Simulation summary

Q: What does PW6B95-D3(BJ)//ωB97X-D3(BJ) give for the gas-phase ligand exchange TiF4 + Al(C2H5)3 → Ti(C2H5)F3 + Al(C2H5)2F (remark: not checked against measurements)?
A: The singlet TS enthalpy at 298 K with respect to the isolated reactants (step 2 of 2) is -61.3 kJ mol⁻¹.

Q: What does r2SCAN-D4//ωB97X-D3(BJ) give for the oxidative addition reaction Pt(CH₃)₂(CO) + H₂ → PtH₂(CH₃)₂(CO) in the gas phase (remark: the same calculation in ωB97M-V missed its lab check on activation energies; strong spin-orbit coupling is left out)?
A: The TS enthalpy at 298 K vs. separated reactants (triplet path, step 1 of 2) is 160.9 kJ mol⁻¹.

Q: What does PW6B95-D3(BJ)//ωB97X-D3(BJ) (ωB97X-V for some structures) give for the gas-phase oxygen transfer Ru(PhEt) + N2O → RuO(PhEt) + N2 (PhEt: ethylbenzene) (remark: the same calculation in ωB97M-V missed its lab check on activation energies; a lower saddle may exist)?
A: The TS enthalpy at 298 K vs. separated reactants (triplet path, step 1 of 2) is -19.0 kJ mol⁻¹.

Task: estimate the PW6B95-D3(BJ)//ωB97X-D3(BJ) result for the gas-phase ligand exchange BCl3 + AlH(CH3)2 → BHCl2 + Al(CH3)2Cl (remark: not checked against measurements).
Answer: singlet TS enthalpy at 298 K with respect to the isolated reactants (step 2 of 2) -114.0 kJ mol⁻¹

Q: What does ωB97M-V//ωB97X-D3(BJ) give for the gas-phase ligand exchange Ru(EtCp)(dmpd) + AlH3 → RuH(dmpd) + AlH2(EtCp) (dmpd: 2,4-dimethylpentadienyl) (remark: not checked against measurements; one step's saddle wasn't found in DFT)?
A: The singlet TS enthalpy at 298 K with respect to the isolated reactants (step 1 of 2) is 46.7 kJ mol⁻¹.

Q: What does r2SCAN-D4//ωB97X-D3(BJ) give for the gas-phase ligand-exchange reaction RuCl₂(CO)₃ + BH₃ → RuHCl(CO)₃ + BH₂Cl (remark: not checked against measurements)?
A: The singlet TS enthalpy at 298 K with respect to the isolated reactants (step 2 of 2) is -94.6 kJ mol⁻¹.

Q: What does PW6B95-D3(BJ)//ωB97X-D3(BJ) give for the gas-phase ligand exchange Ir(acac)(cod) + Si2H6 → IrH(cod) + CH3C(O)CHC(CH3)OSiH2SiH3 (acac: acetylacetonate, cod: 1,5-cyclooctadiene) (remark: not checked against measurements)?
A: The singlet TS enthalpy at 298 K with respect to the isolated reactants (step 2 of 2) is 69.7 kJ mol⁻¹.

Q: What does r2SCAN-D4//ωB97X-D3(BJ) give for the gas-phase oxidative insertion of Rh(acac) into SiH₂Cl₂ to give RhH(SiHCl₂)(acac) (acac: acetylacetonate) (remark: the same calculation in ωB97M-V missed its lab check on activation energies; a ground state's spin is unsure)?
A: The singlet TS enthalpy at 298 K with respect to the isolated reactants (step 2 of 2) is -236.9 kJ mol⁻¹.